Computed values

## Zn-doped BaTiO₃ perovskite (1 Zn replacing Ba per 8 f.u.), fully optimized at 0 GPa, P4mm space group
DD-PBE0 on r2SCAN+rVV10 geometries results
remark: not checked against measurements
computed VBM–CBM gap: 3.3 eV